We ran optB86b-vdW on a (0001)-oriented surface of rhombohedral Nb4W3 (space group R-3m) (19.4 Å film) (remark: doubtful: it includes the strain energy of another functional's geometry) and found that its surface energy is 3.42 J/m². We ran PBEsol on an In_Pd center (next to 10 Pd and 4 Te) in cubic Pd13Te3 (space group Fd-3m) (1 in 26) and found that its DOS within ~0.4 eV of EF is 0.594 states/eV per atom. When a (100)-oriented surface of monoclinic Au6Ag2Zn3 (space group C2/m) (4.6 Å film) is calculated with HSE06, the calculated energy gap is 0.00 eV. We ran r2SCAN on a Bi_Sb center in tetragonal BaLaSb (space group I4/mmm) (1 in 10) and found that its a is 5.007 angstrom, its cell length c is 18.57 angstrom, its average bond length at the dopant site (9 nearest neighbors) is 3.588 angstrom and its change in cell volume per atom is 0.414 %. We ran WC on the (010) surface of NaO2Br (space group P21/c) (11.3 Å film) (remark: doubtful: it includes the strain energy of another functional's geometry) and found that its surface energy is 0.20 J/m². When cubic HfTaMn2 (space group Fm-3m) is calculated with PBEsol+DMFT, the largest local d moment surviving at long times in the paramagnet is 0.311 Bohr magnetons, the max. d-shell μ_inst is 1.859 Bohr magnetons and the quasi-particle mass in units of the bare band mass is 1.350. When Ge substituting for As in CuGa3As2Se2 (space group P-4m2) (1 in 8) is calculated with r2SCAN, the a is 3.975 angstrom, the cell length c is 11.31 angstrom, the average bond length at the dopant site (4 nearest neighbors) is 2.399 angstrom and the change in cell volume per atom is 0.181 %. We ran PBEsol on Ca4FeMn2C5 (space group C2/m) and found that its Mn–neighbour distance averaged over the 2 closest atoms is 1.885 angstrom. We ran r2SCAN on a (11-20)-oriented surface of hexagonal BaCuSb (space group P6_3/mmc) (6.8 Å film) and found that its calculated Eg (direct) is 0.703 eV. We ran HSE06 on a V_O^0 center (next to 1 Pt and 2 Sn) in a sheet of SnPt2O6 (27-atom cell, from the pure elements) and found that its formation energy is 3.33 eV. When an Al_Pt center (next to 9 Cu and 3 Pt) in orthorhombic PtCu (space group Pmc2_1) (1 in 12) is calculated with r2SCAN+SOC (remark: doubtful: it includes the strain energy of another functional's geometry), the ΔE_sub is -1.24 eV. When monoclinic Ga5BAs6 (space group Pm) is calculated with r2SCAN, the median optical transition energy is 4.360 eV. When an Al_Ga center in tetragonal Pt2NiGa (space group P4/mmm) (1 in 8) is calculated with r2SCAN (remark: doubtful: the cells may be in different spin or electronic states, so their differences needn't come from the stated change), the total spin magnetic moment of the cell is 7.143 Bohr magnetons. When the (11-20) surface of ZrCo2P2 (space group P-3m1) (5.4 Å film) is calculated with PBEsol+DMFT, the largest local d moment surviving at long times in the paramagnet is 0.388 Bohr magnetons, the max. d-shell μ_inst is 1.435 Bohr magnetons and the quasi-particle mass in units of the bare band mass is 1.418. We ran AM05 on a (110)-oriented surface of tetragonal CoPt4Ni (space group P4/mmm) (7.7 Å film) and found that its DOS within ~0.2 eV of EF is 1.424 states/eV per atom, its spin polarisation of the electronic states near the Fermi level is -38.80 % and its maximum spin magnetic moment on a single atom is 2.000 Bohr magnetons. We ran r2SCAN on monoclinic strontium metaniobate (SrNb2O6) (space group C2/m) and found that its a is 9.995 angstrom, its lattice parameter b is 3.868 angstrom and its cell length c is 7.546 angstrom.